Within RPBE on rescaled PBEsol geometries, a suspended (111)-oriented film, 0.8 nm in thickness, of Co (#225) (number of atomic layers: 4, T: 300 K, transport axis: [1-21]) (remark: not checked against measurements; a lower magnetic state may have been missed) is found to have a ballistic conductance per width (Fermi level shifted by -0.2 eV) of 13.1 G₀/nm, a ballistic conductance per width (Fermi level shifted by -0.1 eV) of 12.0 G₀/nm, a ballistic conductance per width (Fermi level shifted by +0.1 eV) of 12.6 G₀/nm and a ballistic conductance per width (Fermi level shifted by +0.2 eV) of 13.6 G₀/nm.
Within r2SCAN meta-GGA, a free-standing 0.67 nm thick (110) film of W (Im-3m) (3 atomic layers, with 7 O atoms/nm² adsorbed in an ordered layer on the top face, 300 K, current along [001]) (remark: not checked against measurements) is found to have a ballistic conductance per width (Fermi level shifted by -0.2 eV) of 7.91 G₀/nm, a ballistic conductance per width (Fermi level shifted by -0.1 eV) of 7.54 G₀/nm, a ballistic conductance per width (Fermi level shifted by +0.1 eV) of 8.10 G₀/nm and a ballistic conductance per width (Fermi level shifted by +0.2 eV) of 8.14 G₀/nm.
Within RPBE on rescaled r2SCAN geometries, a suspended (110)-oriented film, 0.4 nm in thickness, of Rh (#225) (number of atomic layers: 3, T: 300 K, transport axis: [001]) (remark: not checked against measurements; functionals differ widely on its moments) is found to have a ballistic conductance per width of 7.29 G₀/nm, a ballistic conductance per cross-sectional area of 1.38 ×10¹⁵ S/m², a ratio to the bulk's ballistic conductance per area of 0.594, a ratio to the bulk's conductivity (at the same constant relaxation time) of 0.325 and a share of the ballistic conductance in the majority spin channel of 59 %.
A suspended (110)-oriented film, 2.95 nm in thickness, of intermetallic RuAl (#221) (number of atomic layers: 14, T: 300 K, transport axis: [1-10]) was studied in RPBE on rescaled r2SCAN geometries (remark: not checked against measurements; functionals differ widely on its moments), where its ballistic conductance per width (Fermi level shifted by -0.2 eV) equals 39.4 G₀/nm, its ballistic conductance per width (Fermi level shifted by -0.1 eV) equals 37.7 G₀/nm, its ballistic conductance per width (Fermi level shifted by +0.1 eV) equals 31.9 G₀/nm and its ballistic conductance per width (Fermi level shifted by +0.2 eV) equals 27.7 G₀/nm.
Within RPBE on rescaled r2SCAN geometries, a free-standing 1.02 nm thick (100) film of Al3Sc (Pm-3m) (5 atomic layers, both faces Al-terminated, with 6 F atoms/nm² adsorbed in an ordered layer on the top face, 300 K, current along [011]) (remark: not checked against measurements) is found to have a ballistic conductance per width (Fermi level shifted by -0.2 eV) of 5.71 G₀/nm, a ballistic conductance per width (Fermi level shifted by -0.1 eV) of 5.45 G₀/nm, a ballistic conductance per width (Fermi level shifted by +0.1 eV) of 4.77 G₀/nm and a ballistic conductance per width (Fermi level shifted by +0.2 eV) of 6.22 G₀/nm.
A free-standing 0.61 nm thick (111) film of CoSi2 (Fm-3m) (6 atomic layers, both faces Si-terminated and cut 0.77 Å above the next Co layer, with 8.2 F atoms/nm² adsorbed in an ordered layer on the top face, 300 K, current along [10-1]) was studied in r2SCAN meta-GGA (remark: not checked against measurements), where its ballistic conductance per width (Fermi level shifted by -0.2 eV) equals 5.81 G₀/nm, its ballistic conductance per width (Fermi level shifted by -0.1 eV) equals 5.11 G₀/nm, its ballistic conductance per width (Fermi level shifted by +0.1 eV) equals 4.30 G₀/nm and its ballistic conductance per width (Fermi level shifted by +0.2 eV) equals 4.75 G₀/nm.
Within PBEsol on rescaled r2SCAN geometries, a free-standing 3.93 nm thick (100) film of Cu (Fm-3m) (22 atomic layers, 300 K, current along [011]) (remark: not checked against measurements) is found to have a ballistic conductance per width (Fermi level shifted by -0.2 eV) of 57.2 G₀/nm, a ballistic conductance per width (Fermi level shifted by -0.1 eV) of 58.5 G₀/nm, a ballistic conductance per width (Fermi level shifted by +0.1 eV) of 60.1 G₀/nm and a ballistic conductance per width (Fermi level shifted by +0.2 eV) of 60.7 G₀/nm.
Within r2SCAN meta-GGA, a suspended (111)-oriented film, 1.11 nm in thickness, of Ir (#225) (5 layers of atoms, upper face decorated with ordered fluorine adatoms (7.8 nm⁻²), J ∥ [10-1], T = 300 K) (remark: not checked against measurements) is found to have a ballistic conductance per width of 20.8 G₀/nm, a ballistic conductance per cross-sectional area of 1.45 ×10¹⁵ S/m², a ratio to the bulk's ballistic conductance per area of 0.721 and a ratio to the bulk's conductivity (at the same constant relaxation time) of 0.504.
Within RPBE on rescaled r2SCAN geometries, a free-standing 0.77 nm thick (100) film of NiSi (Pnma) (12 atomic layers, both faces Si-terminated and cut 0.87 Å above the next Ni layer, with 5.4 Cl atoms/nm² adsorbed in an ordered layer on the top face, 300 K, current along [010]) (remark: not checked against measurements) is found to have a ballistic conductance per width of 5.59 G₀/nm, a ballistic conductance per cross-sectional area of 0.556 ×10¹⁵ S/m², a ratio to the bulk's ballistic conductance per area of 0.987, a ratio to the bulk's conductivity (at the same constant relaxation time) of 0.593 and a ratio to the clean film's ballistic conductance (along the same crystal direction) of 0.888.
Within r2SCAN meta-GGA, a suspended (100)-oriented film, 1.23 nm in thickness, of Ag (#225) (number of atomic layers: 6, T: 300 K, transport axis: [011]) (remark: not checked against measurements) is found to have a ballistic conductance per width of 13.6 G₀/nm, a ballistic conductance per cross-sectional area of 0.854 ×10¹⁵ S/m², a ratio to the bulk's ballistic conductance per area of 0.942 and a ratio to the bulk's conductivity (at the same constant relaxation time) of 0.893.
A suspended (110)-oriented film, 1.17 nm in thickness, of Ta (#229) (5 layers of atoms, upper face decorated with ordered oxygen adatoms (6.5 nm⁻²), J ∥ [001], T = 300 K) was studied in PBEsol + non-self-consistent spin-orbit coupling on rescaled r2SCAN geometries (remark: not checked against measurements), where its ballistic conductance per width (Fermi level shifted by -0.2 eV) equals 20.6 G₀/nm, its ballistic conductance per width (Fermi level shifted by -0.1 eV) equals 21.0 G₀/nm, its ballistic conductance per width (Fermi level shifted by +0.1 eV) equals 20.3 G₀/nm and its ballistic conductance per width (Fermi level shifted by +0.2 eV) equals 18.7 G₀/nm.
A free-standing 1.29 nm thick (100) film of NiAl (Pm-3m) (9 atomic layers, both faces Al-terminated, 300 K, current along [010]) was studied in PBEsol on rescaled r2SCAN geometries (remark: not checked against measurements), where its ballistic conductance per width (Fermi level shifted by -0.2 eV) equals 17.2 G₀/nm, its ballistic conductance per width (Fermi level shifted by -0.1 eV) equals 16.0 G₀/nm, its ballistic conductance per width (Fermi level shifted by +0.1 eV) equals 16.9 G₀/nm and its ballistic conductance per width (Fermi level shifted by +0.2 eV) equals 17.5 G₀/nm.